- Ni3Au2AgSn2 (Amm2): PET-OMat-S (machine-learned potential) (remark: without LO-TO splitting) highest Γ-point phonon frequency 207 1/cm
- V4W5 (I4/mmm): PET-OMat-S (machine-learned potential) (remark: without LO-TO splitting) highest Γ-point phonon frequency 301 1/cm